compound; space group; case; method; remark; surface formation energy [J/m2]
Ca₅Zn₄Ga(110) surface; P4/mmm; 10.2 Å film; PBEsol; -; 0.75
AgBi₂O₃F(010) surface; P2₁/m; 8.9 Å film; optPBE-vdW; doubtful: it includes the strain energy of another functional's geometry; 0.56
Sc3As2; Pnma; (010) surface, 5.8 Å film; PBEsol; -; 1.60
RuRhCoAl; P3m1; (11-20) surface, 4.1 Å film; PET-OMat-S (machine-learned potential); -; 2.17